{"compound": "NbTaNa₂O₆", "space_group": "No. 146", "method": "HSE06", "formation energy [eV/atom]": -2.66}
{"compound": "TiPt2CoGe2", "space_group": "P-6m2", "method": "PET-OMat-S (machine-learned potential)", "volume [Å³/atom]": 14.8}